Simulation summary

HSE06+D3(BJ) gives an O vacancy near the interface of amorphous HfO2 on single-layer WSe2 (layer: amorphous HfO2, distance from interface 1: 3.2 Å, bonded atoms: 3 Hf) (remark: one site in one model; shallow levels aren't counted; a nearby site is lower; a lower state of another sort isn't counted; the defect moves or rebonds away from this site; a lower structure may be missing) an energetically favored charge state with E_F at the top of the valence band of monolayer WSe2 of 2 e and a most stable charge state for E_F at the CBM of single-layer WSe2 of 0.00 e.